DFT results

1. Ti4O2PSe in P-6m2: DFT (PBEsol) C33 296.7 GPa, C44 108.9 GPa, Poisson's ratio (Voigt–Reuss–Hill average) 0.298, longitudinal wave velocity of the polycrystalline aggregate 7.157 km/s, transverse acoustic velocity vT in polycrystalline form 3.839 km/s, θD from elastic constants 551.0 K
2. ordered Hf0.5Ti1.5Al in P-3m1: DFT (PBEsol) C33 217.2 GPa, C44 71.11 GPa, Poisson's ratio (Voigt–Reuss–Hill average) 0.257, longitudinal wave velocity of the polycrystalline aggregate 5.887 km/s, transverse acoustic velocity vT in polycrystalline form 3.368 km/s, θD from elastic constants 434.2 K
3. Hf3NbN4 in P-6m2: DFT (PBEsol) C33 557.4 GPa, C44 136.6 GPa, Poisson's ratio (Voigt–Reuss–Hill average) 0.258, longitudinal wave velocity of the polycrystalline aggregate 6.366 km/s, transverse acoustic velocity vT in polycrystalline form 3.634 km/s, θD from elastic constants 538.0 K
4. HfTaV2Ge2 in P4mm: DFT (PBEsol) C33 358.2 GPa, C44 80.92 GPa, direction-averaged Drude plasma frequency 3.602 eV, Drude plasma frequency for light polarized in the basal plane 3.921 eV, Drude plasma frequency for light polarized along c 2.859 eV, bulk resistivity × MFP, directional mean 16.52 10⁻¹⁶ Ω m²
5. Cd3Mg2Se2Te3 in R3m: DFT (PBEsol) C33 68.36 GPa, C44 11.28 GPa, Poisson's ratio (Voigt–Reuss–Hill average) 0.358, longitudinal wave velocity of the polycrystalline aggregate 3.498 km/s, transverse acoustic velocity vT in polycrystalline form 1.647 km/s, θD from elastic constants 175.3 K
6. ZnCd3STe3 in R3m: DFT (PBEsol) C33 80.58 GPa, C44 14.17 GPa, Poisson's ratio (Voigt–Reuss–Hill average) 0.340, longitudinal wave velocity of the polycrystalline aggregate 3.486 km/s, transverse acoustic velocity vT in polycrystalline form 1.717 km/s, θD from elastic constants 184.5 K
7. BaMgAl3 in I-4m2: DFT (PBEsol) C33 88.02 GPa, C44 46.32 GPa, direction-averaged Drude plasma frequency 3.831 eV, Drude plasma frequency for light polarized in the basal plane 4.207 eV, Drude plasma frequency for light polarized along c 2.939 eV, bulk resistivity × MFP, directional mean 21.70 10⁻¹⁶ Ω m²
8. BaCo2GeP in I4mm: DFT (PBEsol) C33 108.3 GPa, C44 57.89 GPa, direction-averaged Drude plasma frequency 3.533 eV, Drude plasma frequency for light polarized in the basal plane 3.788 eV, Drude plasma frequency for light polarized along c 2.960 eV, bulk resistivity × MFP, directional mean 17.30 10⁻¹⁶ Ω m²
9. SrRhGa3 in I4mm: DFT (PBEsol) C33 123.7 GPa, C44 34.15 GPa, direction-averaged Drude plasma frequency 5.367 eV, Drude plasma frequency for light polarized in the basal plane 5.751 eV, Drude plasma frequency for light polarized along c 4.501 eV, bulk resistivity × MFP, directional mean 11.22 10⁻¹⁶ Ω m²
10. Ba2MgAu in P3m1: DFT (PBEsol) C33 24.85 GPa, C44 5.73 GPa, direction-averaged Drude plasma frequency 2.612 eV, Drude plasma frequency for light polarized in the basal plane 2.680 eV, Drude plasma frequency for light polarized along c 2.473 eV, bulk resistivity × MFP, directional mean 20.85 10⁻¹⁶ Ω m²
11. NiAs-type MgSe: DFT (r2SCAN) C33 151.6 GPa, C44 30.17 GPa, Poisson's ratio (Voigt–Reuss–Hill average) 0.263, longitudinal wave velocity of the polycrystalline aggregate 5.290 km/s, transverse acoustic velocity vT in polycrystalline form 3.001 km/s, θD from elastic constants 363.3 K
12. ZrInZn2 in P4/mmm: DFT (PBEsol) C33 162.0 GPa, C44 71.72 GPa, direction-averaged Drude plasma frequency 4.649 eV, Drude plasma frequency for light polarized in the basal plane 4.516 eV, Drude plasma frequency for light polarized along c 4.903 eV, bulk resistivity × MFP, directional mean 16.35 10⁻¹⁶ Ω m²